First-principles data

TPSS gives wurtzite CdSe (+4.5% shear strain between [11-20] and [0001]) a computed Eg (direct) of 0.703 eV. Measurements on unstrained CdSe (α, P63mc) find a band gap of 1.74 eV (298 K).
DFT-PBEsol gives In2Al4As5Sb (space group P3m1) (at 2 GPa) a computed Eg (direct) of 0.502 eV.
DFT-PBEsol gives Na4HgP2 (space group R-3m) (+1.5% uniaxial strain along [0001], other dimensions held) a computed Eg (direct) of 0.967 eV.
DFT-r2SCAN predicts that Pb2HFBr2 (space group P-4m2) has a computed Eg (direct) of 3.050 eV.